Simulation summary

Calculations on a substitutional bromine impurity at the tellurium site (BrTe) (site 2 of 3) in Bi2 Sb2 Se3 Te3 (R3m) (sublattice concentration 1/12) with rVV10 yield an energy of substitution of -0.35 eV.